Simulation summary

The band of the bend of OH bonded to Si (one mode per cell) at the reacting site before the step O-HfCl(OH)2* + H2O → O-Hf(OH)3* + HCl (earlier: HfCl4 binds at O-H and loses Cl as HCl, then H2O replaces the grafted group's Cl with OH, releasing HCl (twice)) on α-cristobalite SiO2(101) with 4.9 single silanols per nm² (1.6 nm² cell) was studied in DFT-PBEsol (remark: not checked against measurements; rough, from few k-points), where its in-plane IR intensity per cell (x + y) equals 37 km/mol.